Simulation summary

When a free-standing (001) film of 6 cation layers cut from polar orthorhombic (Pca21) ZrO2 (polar axis c, 1×2 cell, with 2 × (OH⁻ added on the positive face and H⁺ added on the negative face), doped with 2 Nd for Zr and 1 O vacancy per 53 Å² cell, dopants in the middle layers) is calculated with LDA on r2SCAN+rVV10 geometries (remark: not checked against measurements; includes a rearrangement of a face), the Nd doping energy relative to hexagonal Nd2O3 as reactant and monoclinic ZrO2 as product is -0.113 eV per Nd.